DFT results

## an isolated pair of neutral He and Rh atoms, lowest electronic state found, head-on collision, by centre-of-mass energy
scalar-relativistic MP2 results
remark: not checked against measurements; less sure, as one determinant describes the pair poorly
closest-approach distance at 3 eV: 1.273 Å